DFT results

A (001) film of Sc6Ag5Sn (about 7 Å thick ({110} on the underlying cubic axes), with Mg for the outermost Ag) was studied in WC, where its density of states within about 0.2 eV of the Fermi energy equals 1.463 states/eV per atom. Si3C(11-20) (space group P-6m2, hexagonal) (film thickness 8.5 Å) was studied in GGA-PBEsol, where its valence band maximum below the vacuum level equals 4.73 eV. Within r2SCAN+D4, a nanosheet of AgCuS6 (space group C2/m, monoclinic) (2 layers thick) is found to have a density of states within about 0.2 eV of the Fermi energy of 0.330 states/eV per atom. The (100) surface of AuAsO4 (space group I-4) (9.0 Å film) was studied in DFT-LDA (remark: doubtful: it includes the strain energy of another functional's geometry), where its surface formation energy equals 0.43 J/m². Within HSE, B11 TiAg(101) (film thickness 5.4 Å) (remark: doubtful: it includes the strain energy of another functional's geometry) is found to have a surface formation energy of 1.71 J/m². Within GGA-PBEsol, a slab cut parallel to the (001) plane of TaNb11 (approximately 15 Å thick) is found to have a WF of 3.66 eV. Within DFT-LDA, the (001) surface of CsAuSe2S (space group C2/c) (3.5 Å film) is found to have a calculated minimum vertical band gap of 2.096 eV. InAl4As4Sb (space group R3m) was studied in SCAN0, where its calculated largest gap near EF equals 2.141 eV and its calculated gap between the highest occupied and lowest unoccupied levels equals 2.141 eV. An Au-on-Pd substitution (AuPd) (next to 3 Cd and 6 La) in LaPdCd (space group P31m, trigonal) (1 out of 9) was studied in r²SCAN, where its density of states within about 0.4 eV of the Fermi energy equals 0.693 states/eV per atom. Within r²SCAN, a neutral N-site vacancy (VN) in ScZr4N (space group P-1, triclinic) (36-atom simulation cell) is found to have an average outward displacement of the defect's nearest neighbors of 0.049 Å and a largest displacement of a host atom of 0.079 Å. A neutral Co-site vacancy (VCo) (next to 6 Co, 7 Ga and 1 Ge) in Co6Ga5Ge (space group Cmmm, orthorhombic) (36-atom cell, μi = μi(pure element)) was studied in SevenNet-l3i5 (machine-learned potential), where its defect formation energy equals 0.25 eV. TiMnPtAl (space group F-43m, cubic) was studied in HISS, where its calculated energy band gap equals 1.36 eV.